compound, space group, system, functional, remark, result
a-In–Ga–Zn–O with cation ratio In:Ga:Zn = 1:1:2, -, "O atom (neighbours Ga at 1.92 Å (which has 6 O), In at 2.01 Å (5 O), In at 2.28 Å (6 O); 2.87 Å from the defect) at an O vacancy holding one H (charge +1; as H on metal; the missing O was bonded to 1 In, 1 Ga and 2 Zn; nearest metals Zn at 1.9 Å, Zn at 1.9 Å, In at 2.3 Å, Ga at 2.9 Å and Ga at 3.6 Å)", r²SCAN ΔSCF, "not checked against measurements; a learned potential made the glass; without the cell's charged background, about 0.2 eV higher per unit of positive charge", core-level O 1s binding-energy shift (relative to its element's mean in the defect-free film) -0.93 eV
gaseous ReF5, -, -, PBE0-D3(BJ), -, energy of the broken-symmetry singlet relative to the triplet 35.7 kJ/mol
amorphous In2O3, -, "O atom (bonded to 4 In; 2.56 Å from the defect) at an O vacancy holding two H (charge +2; as one H on metal and a hydroxyl; the missing O was bonded to 4 In; nearest metals In at 2.1 Å, In at 2.5 Å, In at 2.8 Å, In at 2.9 Å and In at 3.5 Å)", DFT-r2SCAN, such values missed their lab check; a learned potential made the glass, quadrupole coupling C_Q of ¹⁷O 3.43 MHz; field-gradient asymmetry η 0.25
amorphous GaZnO_x (Ga/Zn = 1/5), -, "Zn atom (bonded to 4 O; 3.81 Å from the defect) at an O vacancy holding one H (charge +1; as H on metal; the missing O was bonded to 1 Ga and 3 Zn; nearest metals Zn at 1.5 Å, Zn at 2.1 Å, Zn at 2.1 Å, Ga at 2.4 Å and Zn at 3.4 Å)", DFT-r2SCAN, such values missed their lab check; a learned potential made the glass, quadrupole coupling C_Q of ⁶⁷Zn 24.1 MHz; field-gradient asymmetry η 0.24
Al, No. 225, Al-site Si at the (111) ISF, r²SCAN (VASP), this method missed its lab check, change in the fault energy per 1% of sites (estimated for a dilute random solution) -2.8 mJ/m²
V_O+2H complex in a-InGaZnO (In:Ga:Zn = 1:3:6), -, -, HSE06 (relaxed in HSE06), a learned potential made the glass; not checked against measurements, "standard deviation over sites of the reaction energy per H of filling the vacancy from H2 gas (charge 0 when empty and 0 when filled, Fermi level at the conduction band minimum) 0.24 eV; standard deviation over sites of the reaction energy per H of filling the vacancy from H2 gas (charge +2 when empty and 0 when filled, Fermi level at the conduction band minimum) 0.27 eV"
amorphous TiO2 with 4.1 OH/nm², -, "reaction HfCp2Me2 → Hf(C5H5)2Me* + Me* (HfCp2Me2 = bis(cyclopentadienyl)dimethylhafnium), A = 1.46 nm² per cell", r²SCAN+rVV10, this method missed its lab check on barriers; a lower path may exist; one patch of a glass that a learned potential made, activation barrier (from the adsorbed state) 0.53 eV; transition-state energy (relative to the separated reactants) -0.57 eV
RhAl, No. 221, "one N atom captured by the Al monovacancy, N with 4 Al and 1 Rh neighbors, one Rh leaving its site to form the antisite Rh_Al, incl. vacancy formation, μ_N from NH3 consumed and H2 released, μ_Al from pure Al", r²SCAN+rVV10 on rescaled r²SCAN geometries, not checked against measurements, solution energy (without zero-point energy) 5.81 eV; solution energy (with zero-point energy from r2SCAN) 5.39 eV